Calculated properties

With HSE06, we obtain for orthorhombic intermetallic Ta$_7$Nb$_5$ (Cmmm, no. 65) an electronic density of states near the Fermi level (within about 0.4 eV) of 1.129 states/eV per atom.